First-principles data

## Al_Hf substitutional defect in the TiN(111)/m-HfO2(001)/TiN(111) heterostructure, in monoclinic HfO2, 7.5 Å from the outermost electrode layer at interface 2, site with 7 O nearest neighbours, areal density 6.3×10¹³ cm⁻²
LAK results
remark: one site in one model
number of electrons the electrode gains from the defect, from Bader analysis: 0.10
atoms-in-molecules (AIM) net charge on the aluminum atom: 2.60 e